{"compound": "Hf2WTiO8", "space_group": "C2", "system": "S substituting for O (SO) (next to 2 Hf and 1 W), site fraction 1/24", "method": "r2SCAN", "net spin moment of the cell [μB]": 5.976}
{"compound": "CaNiN", "space_group": "P42/mmc", "system": "Mg substituting for Ni (MgNi), site fraction 1/8", "method": "r2SCAN", "remark": "doubtful", "net spin moment of the cell [μB]": 2.876}
{"compound": "Ca3MnN3", "space_group": "Cmcm", "system": "C substituting for N (CN) (5-fold site), site fraction 1/12", "method": "LDA+U", "net spin moment of the cell [μB]": 0.999, "largest spin moment on one atom [μB]": 2.069}
{"compound": "I", "space_group": "P2/c", "system": "neutral H at an interstitial site (H_i), 32-atom supercell", "method": "MS1", "net spin moment of the cell [μB]": 1, "largest spin moment on one atom [μB]": 0.228}
{"compound": "In5Ga3Te2Se6", "space_group": "P3m1", "system": "neutral In-on-Se antisite (site 5 of 6), 48-atom cell", "method": "mBEEF", "remark": "doubtful: the moment doesn't fit the electron count, so bands are partly filled on this k-mesh", "net spin moment of the cell [μB]": 0.759, "largest spin moment on one atom [μB]": 0.113}
{"compound": "rock salt CaO", "space_group": "Fm-3m", "system": "Re substituting for Ca (ReCa), site fraction 1/16", "method": "r2SCAN", "net spin moment of the cell [μB]": 1}
{"compound": "Li5PS4Cl2", "space_group": "Amm2", "system": "Bi substituting for S (4-fold site), 25% Bi", "method": "LDA", "remark": "doubtful", "net spin moment of the cell [μB]": 0.000, "largest spin moment on one atom [μB]": 0.000}
{"compound": "CuP2O4H4", "space_group": "P21/c", "system": "Si substituting for P, 25% Si", "method": "AK13", "net spin moment of the cell [μB]": 1, "largest spin moment on one atom [μB]": 0.714}
{"compound": "Ba2LaFeO6", "space_group": "Fm-3m", "system": "Rb substituting for Ba (RbBa), site fraction 1/8", "method": "LDA+U", "remark": "not the ground state", "net spin moment of the cell [μB]": 13, "largest spin moment on one atom [μB]": 2.767}
{"compound": "Sc4C3", "space_group": "I-43d", "system": "As substituting for C (AsC), site fraction 1/12", "method": "r2SCAN", "remark": "doubtful", "net spin moment of the cell [μB]": 0.277, "largest spin moment on one atom [μB]": 0.025}
{"compound": "CoSb2O3Br2", "system": "Pb substituting for Sb (PbSb) in a sheet, 25% Pb-doped", "method": "rev-vdW-DF2", "remark": "not the ground state", "net spin moment of the cell [μB]": 7, "largest spin moment on one atom [μB]": 2.676}
{"compound": "PbSb2O6-type MnSb2O6", "system": "Bi substituting for Sb (BiSb), 16.7% Bi-doped", "method": "r2SCAN", "net spin moment of the cell [μB]": 15, "largest spin moment on one atom [μB]": 4.446}
{"compound": "pseudo-hollandite TlCr5S8", "system": "neutral vacancy on the S sublattice (VS) (site 3 of 4), 28-atom supercell", "method": "PBEsol", "remark": "not the ground state; doubtful: it relaxed to a cell whose proportions differ from the given one's by over 8%", "net spin moment of the cell [μB]": 30.39, "largest spin moment on one atom [μB]": 2.912}
{"compound": "Cs2MnSnTe4", "space_group": "P-1", "system": "Bi substituting for Mn (BiMn), site fraction 1/4", "method": "r2SCAN", "net spin moment of the cell [μB]": 14, "largest spin moment on one atom [μB]": 4.523}
{"compound": "CsTiTe2", "space_group": "C2/c", "system": "neutral vacancy on the Ti sublattice (VTi), 32-atom supercell", "method": "LDA", "net spin moment of the cell [μB]": 4, "largest spin moment on one atom [μB]": 1.143}
{"compound": "KFeAgF6", "space_group": "C2", "system": "neutral vacancy on the F sublattice (VF) (site 2 of 3), 27-atom supercell", "method": "r2SCAN", "net spin moment of the cell [μB]": 13, "largest spin moment on one atom [μB]": 4.085}